| crystal | space group | functional | remark | calculated band gap on the k-point mesh, which may exceed the true gap (0 if below 0.1 eV) [eV] |
|---|---|---|---|---|
| SmV4Cu3O12 | C2/m, No. 12 | PBE+U | 4f levels left out | 0.00 |
| MgCuVF6 | P-31c | PBE+U | - | 0.11 |
| V3Cr6Co3C2 | Imm2, No. 44 | DFT (PBE) | - | 0.00 |
| LiNiMo2O8 | C2/c, No. 15 | r2SCAN meta-GGA | - | 0.16 |
| Nd2Ni9B6 | P6/mmm, No. 191 | DFT (PBE) | 4f levels left out | 0.00 |
| Mg2Cr3CoO8 | C2/m | PBE+U | - | 2.10 |
| RbCoSnF7 | Cmcm, No. 63 | r2SCAN meta-GGA | - | 1.66 |
| RbKFeF5 | C2/m, No. 12 | r2SCAN meta-GGA | - | 2.81 |
| Ca4Cr6ReO16 | C2 | r2SCAN meta-GGA | - | 0.62 |
| TlMnTiF7 | Cmcm | PBE+U | - | 2.46 |
| BiCo7O12 | Im-3, No. 204 | PBE+U | - | 0.70 |
| ZrTiCr4 | P-3m1, No. 164 | DFT (PBE) | - | 0.00 |
| BaScCoF7 | C2/c | PBE+U | - | 3.35 |
| Na4Eu2SiAs4 | Cc, No. 9 | PBE+U | - | 0.37 |
| LiVOF3 | P2_1, No. 4 | r2SCAN meta-GGA | - | 0.42 |
| Cu5CoO4 | Aea2, No. 41 | PBE+U | - | 0.00 |
| La4Co2InGe4 | C2/m, No. 12 | DFT (PBE) | - | 0.00 |
| Tm2Hf2Mn4Si7 | I4/mmm | DFT (PBE) | 4f levels left out | 0.00 |
| Na2Mn2Ge2O7 | P-31m, No. 162 | r2SCAN meta-GGA | - | 1.08 |
| TlFeGaF6 | P42nm | PBE+U | - | 3.33 |
| CsRbMn2F10 | Pmc2_1, No. 26 | PBE+U | - | 2.31 |
| Ni6CrO8 | R-3m, No. 166 | PBE+U | - | 1.23 |
| CsMn2Ta3O10 | P4/mmm | PBE+U | - | 1.76 |
| BaV3O8 | P21/m | PBE+U | - | 1.96 |